DFT results

Crystal & Space group & System & Method & Remark & Result \\
\hline
reaction H2O + Si(OH)3(OSiF3) → SiF3(OH) + Si(OH)4 in aqueous solution & - & undissociated molecules at 1 mol/L in pure water, no explicit solvent & r2SCAN-D4/SMD//B3LYP-D4 & checked against only a few measurements & free energy of reaction ΔGr (T = 25 °C) -0.9 kJ mol⁻¹ \\
PdBi & P21/c & r2SCAN structure, axes a < c < b & DFT (PBEsol) & - & average carrier speed at the Fermi level 6.65 ×10⁵ m/s \\
bare Ru(0001) surface & - & MoO2Cl2 adsorbed on a full inhibitor layer of acetylacetone (enol) (bound by Hacac → C5H7O2* + ½ H2; 2.5 per nm²), less one molecule per cell,, 1.57 nm² cell & r2SCAN+rVV10 & not checked against measurements & molecular adsorption energy (negative if bound) -2.75 eV \\
a-SiO2 with a surface OH coverage of 4.1 per nm² & - & reaction O-H* + MoO2Cl2 → O-MoO2Cl* + HCl at a full inhibitor layer of butylphosphonic acid (bound by BuPO3H2 + OH* → PC4H10O3* + H2O; 3.4 per nm²), 1.45 nm² cell & optB88-vdW//r2SCAN+rVV10 & not checked against measurements; one patch of a glass that a learned potential made; the separated products may be too high; the slab has a lower form & energy of the separated products relative to the separated reactants 0.85 eV \\
amorphous InGaZnO4 & - & O atom (neighbours Ga at 1.84 Å (which has 4 O), Zn at 1.93 Å (4 O), Zn at 2.05 Å (4 O); 2.95 Å from the defect) at an O vacancy (charge 0; the missing O was bonded to 1 Ga and 3 Zn; nearest metals Zn at 1.7 Å, Zn at 1.8 Å, Ga at 1.8 Å, Zn at 2.6 Å and In at 3.4 Å) & HSE06 ΔSCF on r2SCAN geometries & not checked against measurements; a learned potential made the glass & XPS chemical shift ΔEb of the O 1s level relative to its mean in the defect-free film -0.26 eV \\
ordered Hf0.5Zr0.5O2 & No. 65 & Na interstitial defect, in the growth that favours it most, with chemical potentials relative to the elements of -0.13 eV for Na & r2SCAN with HSE06 band edges + a polaron self-interaction correction & a lower state may be missing; the host itself is unstable; the chemical potentials are unsure; not checked against measurements & formation energy (charge 0, Fermi level at VBM) 2.42 eV \\
Ta(NH2)F4* dissociation to Ta(NH)F4* + H* over ε-TaN(10-11) with N termination & - & - & RPBE//rev-vdW-DF2 & this method puts whole depositions too far uphill & reaction energy with each species adsorbed separately -0.73 eV \\
bare Co(0001) & - & surface Co atom (bonded to 9 Co, and to O of the adsorbate; 0.1 Å above the adsorbate-free surface's top heavy atom; one of 5 alike) beside the adsorbed product of the step MoO2Cl2 → MoOCl2* + O*, coverage 1.19 per nm² & r2SCAN ΔSCF on r2SCAN+rVV10 geometries & its lab check passed, but had no case like this; the product may have lower forms; about the mean of a spin-split line & ΔBE(Co 2p3/2) vs. the substrate peak 0.07 eV; Co 2p3/2 initial-state shift vs. the substrate line 0.04 eV; Co 2p3/2 final-state shift vs. the substrate line 0.03 eV \\
bare Mo(110) surface & - & CF3C2H4SH adsorbed, 1.12 nm² cell & transition-state theory on rev-vdW-DF2//r2SCAN+rVV10 & this method missed its lab check on desorption & kB T² d ln k_des/dT for molecular desorption at 250 °C 1.62 eV; decadic logarithm of the molecular desorption rate constant in s⁻¹ at 150 °C -0.8; decadic logarithm of the molecular desorption rate constant in s⁻¹ at 250 °C 2.9; decadic logarithm of the molecular desorption rate constant in s⁻¹ at 350 °C 5.4; decadic logarithm of the molecular desorption rate constant in s⁻¹ at 450 °C 7.2 \\
Si(111) with a single hydrogen atom chemisorbed on each first-layer silicon atom & - & etch step (*Si)SiH2Cl + HCl(g) → *SiH + SiH2Cl2(g) (HCl breaking the last Si-Si back bond), 1.15 nm² cell & HSE06-D3(BJ)//r2SCAN+rVV10 with a ωB97M-V cluster correction & r2SCAN+rVV10 missed its lab check on barriers & E(TS) − E(adsorbed reactants) 1.69 eV; ΔETS vs. isolated reactants 1.48 eV; energy barrier for the back reaction from the adsorbed product complex 2.36 eV \\
Mo_i in amorphous Nb2O5 & - & charge +5, Fermi level at mid-gap, mean over cells' lowest sites & PBEsol on r2SCAN geometries & not checked against measurements; a learned potential made the glass & insertion energy relative to bulk Mo -4.10 eV; dissolution energy with respect to a free Mo atom -11.22 eV \\
amorphous HfO2 with 6.7 OH per nm² & - & C atom (bonded to 2 O and C) of intact adsorbed acetic acid, coverage 0.84 per nm² & r2SCAN ΔSCF on r2SCAN+rVV10 geometries & not checked against measurements; one small patch, and a learned potential made the glass & initial-state contribution to the C 1s core-level shift relative to C bonded to 2 O and C in gas-phase AcOH 0.66 eV \\
the second transition state in the aqueous cleavage of the Si-Si bond of SiHF2-SiH3 (a cluster model of silicon) by HF2⁻ & - & 3 further explicit waters, etchant at 1 mol/L, associative path; at this point: Si-F forms and H transfer & ωB97M-V/SMD//B3LYP-D4 & - & Si-Si WBO (bond to leaving group) 0.86; IAO net charge q(Si) of the central atom 1.39 e; q_IAO(leaving Si) 0.25 e; Si-F Wiberg bond order (forming bond) 0.19 \\
SiCl4 adsorbed at the bare (10-10) face of β-Si3N4 & - & coverage 0.76 per nm², intact & r2SCAN+rVV10 & at best metastable, as a reacted form is lower in r2SCAN+rVV10 & shortest Cl(adsorbate)-Si(surface) bond length 2.39 angstrom; maximum change in Si–Cl bond length upon adsorption 0.122 angstrom \\
Al_In defect in a free-standing InSe monolayer & - & - & HSE06 hybrid DFT & the defect holds the carrier little better than the perfect sheet does; such values missed their lab check & (2+/+) charge transition level above the VBM -0.43 eV; (2+/+) charge transition level below the CBM 2.70 eV; defect level ε(+2/+1) with respect to the vacuum level -6.86 eV; (+/0) charge transition level above the VBM -0.16 eV; (+/0) charge transition level below the CBM 2.43 eV; defect level ε(+1/0) with respect to the vacuum level -6.60 eV \\
CCHCHC/NbSi2(10-12) (Si-terminated) & - & - & r2SCAN+rVV10//rev-vdW-DF2 & the same calculation in rev-vdW-DF2 missed its lab check & ΔE_form (ref. CH4(g) and H2(g)) 4.71 eV \\
NiSi & No. 62 & H interstitial defect, another low site, H next to 2 Ni and 2 Si, 1.58 Å from the nearest ideal Ni site & r2SCAN meta-GGA & - & H Bader charge -0.44 e; H Bader volume 3.6 Å^3 \\
surface reaction OCHNCHO_ads → OCHNCO_ads + H_ads on single-crystal Cu(111) & - & - & harmonic transition-state theory on RPBE//rev-vdW-DF2 & - & log10 of the forward rate constant in s⁻¹ at 200 °C -1.2; log10 of the forward rate constant in s⁻¹ at 300 °C 1.4; log10 of the forward rate constant in s⁻¹ at 400 °C 3.2; log10 of the reverse rate constant in s⁻¹ at 300 °C, per site at unit coverages 8.7 \\
Ge(100)-(2×1), with one H on each dimer atom & - & reaction Ge-H* + SiH2Cl2 → Ge-SiH2Cl* + HCl, 1.28 nm² cell & r2SCAN+rVV10 & - & H–Cl separation at the saddle point for the bond that forms 1.87 angstrom; Si–Ge separation at the saddle point for the bond that forms 2.74 angstrom; Ge–H separation at the saddle point for the bond that breaks 1.80 angstrom; Si–Cl separation at the saddle point for the bond that breaks 2.77 angstrom; lower bound on the magnitude of the imaginary vibrational frequency at the transition state 536 1/cm \\
reaction Ti(N(CH3)2)2(NH2)* → Ti(N(CH3)2)2(NH)* + H* on N/Ti-terminated TiN(100) & - & - & harmonic transition-state theory on r2SCAN+rVV10//rev-vdW-DF2 & the same calculation in rev-vdW-DF2 missed its lab check on barriers & log10 of the forward rate constant in s⁻¹ at 200 °C 4.1; log10 of the forward rate constant in s⁻¹ at 300 °C 5.6; log10 of the forward rate constant in s⁻¹ at 400 °C 6.7; log10 of the reverse rate constant in s⁻¹ at 300 °C, per site at unit coverages 5.2 \\
atomic oxygen adsorbed as a layer on Al/Ir-terminated IrAl(110) & - & 1.02 nm² cell & rev-vdW-DF2 & not checked against measurements; the surface itself rearranges & E_f per adsorbate at 8.8 nm⁻² (average, referenced to O2(g)) -2.93 eV; E_f per adsorbate at 9.8 nm⁻² (average, referenced to O2(g)) -2.87 eV; E_f per adsorbate at 11.7 nm⁻² (average, referenced to O2(g)) -2.76 eV; E_f per adsorbate at 13.7 nm⁻² (average, referenced to O2(g)) -2.65 eV; E_f per adsorbate at 15.6 nm⁻² (average, referenced to O2(g)) -2.55 eV \\
a-Al2O3 & - & one Kr atom, at one cell's lowest site, centred 2.25 Å from the nearest atom of the undisturbed glass, closest contact Kr to O 2.58 Å, at rest & r2SCAN+rVV10 & a learned potential made the glass & net Bader charge of the krypton atom -0.01 e; max. glass-atom displacement 0.36 angstrom; strain energy of the glass network 0.65 eV \\